Simulation summary

Task: estimate the DFT-PBE result for 2H-WSe2.
Answer: ω_max(Γ) with LO-TO splitting 299 cm^-1

Task: estimate the HSE06+D3 result for chalcopyrite CdSiP2.
Answer: ω_max(Γ) with LO-TO splitting 539 cm^-1

Q: What does r2SCAN0 give for TiS3 (space group P2_1/m)?
A: The ω_max(Γ) with LO-TO splitting is 609 cm^-1.

Task: estimate the r2SCAN+D3 result for inverse spinel NiFe2O4 (space group Imma) (remark: D3 may have made this false; with HSE06's ε∞).
Answer: ω_max(Γ) with LO-TO splitting 711 cm^-1

Task: estimate the revPBE+D3 result for B1 CaSe.
Answer: ω_max(Γ) with LO-TO splitting 271 cm^-1 and zone-center LO phonon frequency 271 cm^-1
In the lab, CaSe (Fm-3m) shows a zone-centre LO phonon of 220 cm⁻¹.

Task: estimate the HSEsol result for tetragonal BiOCl (space group P4/nmm).
Answer: ω_max(Γ) with LO-TO splitting 562 cm^-1

Q: What does HSE06+D3 give for CsCl-type CsBr (space group Pm-3m)?
A: The ω_max(Γ) with LO-TO splitting is 116 cm^-1 and the zone-center LO phonon frequency is 116 cm^-1.
As measured, CsBr (Pm-3m) has a zone-centre LO phonon of 116 cm⁻¹.

Task: estimate the r2SCAN+D4 result for zircon-type TmPO4.
Answer: ω_max(Γ) with LO-TO splitting 1200 cm^-1

Task: estimate the PBE0 result for rock-salt PbSe (space group Fm-3m).
Answer: ω_max(Γ) with LO-TO splitting 151 cm^-1 and zone-center LO phonon frequency 151 cm^-1
In the lab, it shows a zone-centre LO phonon of 133 cm⁻¹ (NaCl type, 300 K).

Q: What does r2SCAN+rVV10 give for ErPO4 (space group I4_1/amd)?
A: The ω_max(Γ) with LO-TO splitting is 1197 cm^-1.

Task: estimate the r2SCAN0 result for rock-salt AgF (space group Fm-3m).
Answer: ω_max(Γ) with LO-TO splitting 314 cm^-1 and zone-center LO phonon frequency 314 cm^-1
Measurements on it find a zone-centre LO phonon of 9.6 THz (NaCl structure).

Q: What does rev-vdW-DF2 give for rock-salt LaS (space group Fm-3m) (remark: the same as without the splitting, since it is a metal in rev-vdW-DF2)?
A: The ω_max(Γ) with LO-TO splitting is 264 cm^-1.

Task: estimate the r2SCAN+D3 result for MgO (space group Fm-3m).
Answer: ω_max(Γ) with LO-TO splitting 730 cm^-1 and zone-center LO phonon frequency 730 cm^-1
Experiment gives it a zone-centre LO phonon of 725 cm⁻¹ (295 K, from zero of dielectric function, infrared reflectivity fit).

Task: estimate the DFT (r2SCAN) result for V2GeC (space group P6_3/mmc) (remark: the same as without the splitting, since it is a metal in r²SCAN).
Answer: ω_max(Γ) with LO-TO splitting 665 cm^-1

Q: What does r2SCANh give for Ti2InC MAX phase (remark: the same as without the splitting, since it is a metal in r²SCANh)?
A: The ω_max(Γ) with LO-TO splitting is 643 cm^-1.

Task: estimate the DFT (r2SCAN) result for zinc-blende GaN (space group F-43m).
Answer: ω_max(Γ) with LO-TO splitting 737 cm^-1 and zone-center LO phonon frequency 737 cm^-1
As measured, it has a zone-centre LO phonon of 730 cm⁻¹ (zincblende, 300 K, Raman scattering).

Q: What does revPBE give for tetragonal BiOBr (space group P4/nmm) (remark: it relaxed far from the starting structure)?
A: The ω_max(Γ) with LO-TO splitting is 485 cm^-1.

Q: What does PBEsol, harmonic, on the crystal relaxed again in that give for delafossite CuInO2?
A: The ω_max(Γ) with LO-TO splitting is 698 cm^-1.

Q: What does hybrid DFT (HSE06) give for Be (space group P6_3/mmc) (remark: the same as without the splitting, since it has no polar mode)?
A: The ω_max(Γ) with LO-TO splitting is 710 cm^-1.

Task: estimate the AM05 result for LiTi2O4 spinel (remark: the same as without the splitting, since it is a metal in AM05).
Answer: ω_max(Γ) with LO-TO splitting 628 cm^-1

Q: What does RPBE give for cubic ZnTe?
A: The ω_max(Γ) with LO-TO splitting is 187 cm^-1 and the zone-center LO phonon frequency is 187 cm^-1.
Measurements on it find a zone-centre LO phonon of 26 meV.

Q: What does r2SCAN0 give for wurtzite AlN?
A: The ω_max(Γ) with LO-TO splitting is 955 cm^-1.
In the lab, it shows a zone-centre LO phonon of 890 cm⁻¹ (hexagonal, single crystal, A1, infrared spectroscopy).

Q: What does r2SCAN0 give for spinel ZnCo2O4?
A: The ω_max(Γ) with LO-TO splitting is 779 cm^-1.

Task: estimate the DFT-PBEsol result for 1T-VSe2 (space group P-3m1) (remark: the same as without the splitting, since it is a metal in PBEsol).
Answer: ω_max(Γ) with LO-TO splitting 362 cm^-1